Simulation summary

| Crystal | System | Functional | Remark | Total spin magnetic moment (q = +1) [Bohr magnetons] |
|---|---|---|---|---|
| C vacancy with added 3 H near the interface of SiO2 on the polar faces of 4H-SiC | in the 4H-SiC, 3.8 Å away from interface 1 with SiO2, Si face (0001) | HSE | one site in one model | 0.00 |